With PBEsol on HSE06 geometries, we obtain for the (P_Si + Y_Hf) complex in hafnon (hafnium orthosilicate) (charge +1, spin 1/2, about Cs symmetry, nucleus: Hf with 8 O at 2.05 to 2.27 Å, 2.25 Å from the atom with the most spin) a spin-up minus spin-down electron count in the atom's Voronoi cell of -0.005 electrons.
Calculations on the (Ta_Sn + Zn_Sn) complex in rutile stannic oxide in No. 136 (charge +1, spin 1, about C1 symmetry, nucleus: Sn with 6 O at 2.03 to 2.07 Å, 4.7 Å from the atom with the most spin) with PBEsol on HSE06 geometries (remark: not a gapped ground state in this method) yield a spin-up minus spin-down electron count in the atom's Voronoi cell of -0.001 electrons.
With PBEsol on HSE06 geometries, we obtain for Ta on Hf's site next to interstitial H in HfZrO4 in Pc (polar orthorhombic phase, Hf and Zr in alternate (001) planes, charge -1, spin 1/2, about C1 symmetry, nucleus: Zr with 7 O at 2.03 to 2.27 Å, 3.42 Å from the atom with the most spin) a spin-up minus spin-down electron count in the atom's Voronoi cell of 0.022 electrons.
Calculations on Ag_Si in 4H-carborundum (4H polytype, charge +1, spin 1, on the hexagonal site of Si, about C1 symmetry, nucleus: Ag with 4 C at 2.12 to 2.15 Å, part of the defect, 2.14 Å from the atom with the most spin) with DD-PBE0 on HSE06 geometries yield a spin-up minus spin-down electron count in the atom's Voronoi cell of 0.293 electrons.
Calculations on the (S_Si + S_Si) complex in elemental silicon (charge +1, spin 1/2, about D3d symmetry, nucleus: Si with 4 Si at 2.35 to 2.37 Å, 2.36 Å from the atom with the most spin, mean of 12 alike) with r2SCAN on HSE06 geometries (remark: probably depends on the cell's size; sensitive to the k-mesh) yield a spin-up minus spin-down electron count in the atom's Voronoi cell of 0.009 electrons.
With PBEsol on HSE06 geometries, we obtain for In on Hf's site next to Sn on Hf's site in monoclinic HfO2 in P21/c (charge 0, spin 1/2, about C1 symmetry, nucleus: Hf with 7 O at 2.03 to 2.21 Å, 2.14 Å from the atom with the most spin) (remark: a lower, rearranged state exists) a spin-up minus spin-down electron count in the atom's Voronoi cell of -0.010 electrons.
Calculations on the (O_P + Hᵢ) complex in gallium(III) phosphide (charge +1, spin 1/2, about Cs symmetry, nucleus: P with 4 Ga at 2.34 to 2.36 Å, 2.34 Å from the atom with the most spin) with HSE (remark: this charge is never the stable one) yield a spin-up minus spin-down electron count in the atom's Voronoi cell of 0.043 electrons, a PAW-sphere s spin population of the atom of 0.002 electrons, a PAW-sphere p spin population of the atom of 0.016 electrons and a Nd↑ − Nd↓ in the atom's PAW sphere of 0.003 electrons.
With DD-PBE0 on HSE06 geometries, we obtain for the (F_O + Nb_Zr) complex in monoclinic zirconium oxide in No. 14 (charge 0, spin 1, on the O site with 3 Zr at a mean 2.09 Å, about C1 symmetry, nucleus: Nb with 6 O at 2.09 to 2.28 Å and 1 F at 2.22 Å, part of the defect and with the most spin) a spin-up minus spin-down electron count in the atom's Voronoi cell of 1.482 electrons.
With r2SCAN on HSE06 geometries, we obtain for C on Ge's site next to a vacancy of Ge in diamond-cubic Ge in Fd-3m (at the measured lattice, charge -1, spin 1/2, about Cs symmetry, nucleus: Ge with 4 Ge at 2.44 to 2.48 Å, 3.55 Å from the atom with the most spin) (remark: sensitive to the k-mesh) a spin-up minus spin-down electron count in the atom's Voronoi cell of 0.042 electrons.